{"formula": "amorphous indium gallium zinc oxide with an atomic ratio of In:Ga:Zn = 2:3:1", "case": "O atom (bonded to 3 In and 1 Ga at 1.98 to 2.28 Å), defect-free, quenched sample 8", "xc": "HSE06 on r2SCAN geometries", "remark": "such values missed their lab check; a learned potential made the glass", "C_Q(¹⁷O) [MHz]": -2.63}
{"formula": "amorphous In-Ga oxide (In:Ga = 1:5)", "case": "O atom (bonded to 3 Ga at 1.85 to 1.91 Å), defect-free, quenched sample 4", "xc": "HSE06 on r2SCAN geometries", "remark": "such values missed their lab check; a learned potential made the glass", "C_Q(¹⁷O) [MHz]": 5.48}
{"formula": "amorphous In-Ga oxide (In:Ga = 2:1)", "case": "O atom (bonded to 2 In and 1 Ga; to 3 In and 1 Ga without the defect; 1.72 Å from the defect) at interstitial H (charge -1; as a hydroxyl; nearest metals Ga at 2.3 Å, In at 2.4 Å, In at 2.5 Å, In at 2.7 Å and In at 2.8 Å)", "xc": "r²SCAN", "remark": "such values missed their lab check; a learned potential made the glass; it may ionize in a larger cell; metals trap two of the electrons, and in HSE06 such forms are almost never as stable as charge +1", "C_Q(¹⁷O) [MHz]": 5.32, "electric-field-gradient (EFG) asymmetry η": 0.58}
{"formula": "amorphous In-Zn oxide (In:Zn = 1:5)", "case": "O atom (bonded to 4 Zn; 3.09 Å from the defect) at interstitial H (charge -1; as H on metal; nearest metals Zn at 1.6 Å, Zn at 1.7 Å, Zn at 2.9 Å, Zn at 3.2 Å and Zn at 3.2 Å)", "xc": "LAK on r2SCAN geometries", "remark": "such values missed their lab check; a learned potential made the glass; usually not the lowest form at this charge; includes a lasting rearrangement of the glass", "C_Q(¹⁷O) [MHz]": 2.68}
{"formula": "a-In-Ga-O (cation ratio In:Ga = 1:2)", "case": "O atom (bonded to 3 Ga; 3.24 Å from the defect) at an O vacancy holding one H (charge -1; as H on metal; the missing O was bonded to 3 Ga; nearest metals Ga at 1.9 Å, Ga at 2.1 Å, Ga at 2.4 Å, Ga at 2.7 Å and Ga at 3.4 Å)", "xc": "HSE06 on r2SCAN geometries", "remark": "such values missed their lab check; a learned potential made the glass; it may ionize in a larger cell; metals trap two of the electrons, and in HSE06 such forms are almost never as stable as charge +1", "C_Q(¹⁷O) [MHz]": 5.26}
{"formula": "a-In-Zn-O (cation ratio In:Zn = 2:1)", "case": "O atom (bonded to 3 In and 1 Zn; to 2 In and 1 Zn without the defect; 2.82 Å from the defect) at interstitial H (charge +1; as a hydroxyl; nearest metals In at 2.5 Å, In at 2.6 Å, Zn at 2.7 Å, In at 2.8 Å and Zn at 2.9 Å)", "xc": "HSE06 on r2SCAN geometries", "remark": "such values missed their lab check; a learned potential made the glass", "C_Q(¹⁷O) [MHz]": 1.87}
{"formula": "amorphous In-Ga-Zn oxide (In:Ga:Zn = 2:1:3)", "case": "O atom (bonded to 1 Ga and 2 Zn; to 1 Ga and 3 Zn without the defect; 1.62 Å from the defect) at interstitial H (charge -1; as a hydroxyl; nearest metals Zn at 2.4 Å, Ga at 2.5 Å, Ga at 2.5 Å, Ga at 2.6 Å and Zn at 3.3 Å)", "xc": "HSE06 on r2SCAN geometries", "remark": "such values missed their lab check; a learned potential made the glass; metals trap two of the electrons, and in HSE06 such forms are almost never as stable as charge +1; includes a lasting rearrangement of the glass", "C_Q(¹⁷O) [MHz]": -3.84}
{"formula": "a-Ga-Zn-O (cation ratio Ga:Zn = 1:1)", "case": "O atom (bonded to 2 Ga and 1 Zn; 2.92 Å from the defect) at an O vacancy (charge 0; the missing O was bonded to 2 Ga and 2 Zn; nearest metals Ga at 1.2 Å, Ga at 1.6 Å, Zn at 2.4 Å, Zn at 2.4 Å and Zn at 3.4 Å)", "xc": "HSE06 on r2SCAN geometries", "remark": "such values missed their lab check; a learned potential made the glass", "C_Q(¹⁷O) [MHz]": 5.46}